DFT results

compound; case; theory; remark; ¹⁷O quadrupolar coupling constant C_Q [MHz]
amorphous InGaZnO4 of low density (5.53 g/cm³); "O atom (bonded to 1 Ga and 2 Zn; 3.08 Å from the defect) at an O vacancy holding two H (charge 0; as two H on metals; the missing O was bonded to 1 In, 1 Ga and 1 Zn; nearest metals Zn at 2.6 Å, In at 2.6 Å, Ga at 2.7 Å, Zn at 2.9 Å and Zn at 3.2 Å)"; HSE06 on r2SCAN geometries; "such values missed their lab check; a learned potential made the glass"; 4.58